formula	symmetry	case	method	result
MoTe2	-	sheet, -1% biaxial strain in its plane	DFT (LDA)	E_vac − E_VBM 5.1 eV
Mo4Ru	I4/mmm	at 3 GPa	DFT-PBE	a 2.700 angstrom; c-axis lattice parameter 21.23 angstrom; density ρ 10.41 g/cm^3; mean nearest-neighbour (NN) spacing 2.700 angstrom
ordered Hf0.5Ti0.5O2	P21/m	+2.4% [010] uniaxial strain	DFT-PBEsol	mean atomic volume 11 Å^3/atom
Ge3NiRu5Si3	Imm2	-	SevenNet-l3i5 (machine-learned potential)	heat of formation -0.4 eV per atom